[HSE06 ΔSCF on r2SCAN+rVV10 geometries] (101) surface of α-cristobalite SiO2 with a single-silanol density of 4.9 nm⁻², C atom (in C13H17HfO4; bonded to H, 2 C and Hf; C-C 1.48 to 1.54 Å, C-Hf 2.29 Å) of the adsorbed product of the step O-Hf(MeCp)2(OMe)* + O3 → O-Hf(MeCp)(OMe)(MeCpO3)* (earlier: Hf(MeCp)2Me(OMe) binds at O-H and loses Me as CH4), 0.61 nm⁻² coverage (remark: its lab check passed, but had no case like this; the product may have lower forms): BE(C 1s) relative to E_vac of the surface prior to adsorption (single-line experimental calibration) = 289.28 eV
[PBEsol ΔSCF on r2SCAN+rVV10 geometries] clean α-Al2O3(0001), C atom (in C2H5; bonded to 3 H and C; one of 2 alike) of reacted AlEt3 (split into C2H5Al (on O) and 2 × C2H5 (on Al)), 0.73 nm⁻² coverage (remark: its lab check passed, but had no case like this; other products may be lower): BE(C 1s) relative to E_vac of the surface prior to adsorption (single-line experimental calibration) = 288.77 eV